| formula | symmetry | method | remark | result |
|---|---|---|---|---|
| TaMnCo4 | No. 216 | DFT (r2SCAN) | the crystal is unstable | exothermicity of reaction with solid S 1.81 eV per S atom |
| FeGaGe | No. 70 | DFT (r2SCAN) | the crystal is unstable | exothermicity of reaction with solid S 1.944 eV per S atom |
| half-Heusler MgCuSb | No. 216 | DFT (r2SCAN) | - | exothermicity of reaction with solid S 2.34 eV per S atom; first-step mass gain due to S uptake 15.3 % |
| Fe6CoGe | R3m | DFT (r2SCAN) | the crystal is unstable | exothermicity of reaction with solid S 1.18 eV per S atom |
| CaCo2Si2 | No. 139 | DFT (r2SCAN) | - | exothermicity of reaction with solid S 4.10 eV per S atom; first-step mass gain due to S uptake 15.0 % |
| MoGe | No. 198 | DFT (r2SCAN) | the crystal is unstable | exothermicity of reaction with solid S 1.53 eV per S atom |
| MnFeP2 | No. 26 | DFT (r2SCAN) | - | exothermicity of reaction with solid S 1.54 eV per S atom; first-step mass gain due to S uptake 18.6 % |
| HfCuSi | Pnma | DFT (r2SCAN) | - | exothermicity of reaction with solid S 1.91 eV per S atom; first-step mass gain due to S uptake 11.9 % |